Calculated properties

H$_2$S adsorbed at the bare (100) facet of ZrN, coverage 0.73 per nm², intact by RPBE (remark: the program warned about an electronic state; at best metastable, as a reacted form is lower in r2SCAN+rVV10) -> shortest S(adsorbate)-Zr(surface) bond length 2.99 angstrom